Simulation summary

| formula | system | theory | remark | work of separation (at the weakest cut) [J/m²] |
|---|---|---|---|---|
| the fcc Cu(111) / 12 C atoms per nm² / fcc Cu(111) junction | listed from the bottom up, close-packed rows parallel, the two leads twinned | PBEsol | the same calculation in r2SCAN missed its lab check; an idealized interface; the parted faces rebuild; a lower structure may exist | 2.60 |